Simulation summary

With DFT-r2SCAN, we obtain for a neutral vacant Ge site in Ru₂YbGe₂ (I4/mmm) (25-atom cell) (remark: doubtful) a DOS within ~0.4 eV of EF of 3.039 states/eV per atom.
With HSE06+D3(BJ), we obtain for a substitutional Te impurity at the Se site (next to 1 Sn and 2 Zr) in SnZrS₂Se₂ (C2/m) (1 in 8) a substitutional energy of 0.78 eV.
Calculations on ZnCo₂Ti₃ (P4/mmm) with PBEsol+DMFT yield a long-time d-shell moment in the paramagnet (maximum over sites) of 0.392 Bohr magnetons, a largest unscreened (instantaneous) d-shell local moment of 1.679 Bohr magnetons and a quasiparticle mass enhancement factor m*/mb of 1.492.
Calculations on the (110) surface of Ca2ScPd3 (P4/mmm) (9.5 Å film) with DFT-r2SCAN yield a surface energy σ of 0.86 J/m^2.